ZnGa2SeTe3 (space group #5) | DFT (PBEsol) | energy relative to the P1 order with 50% unlike pairs -0.873 meV/atom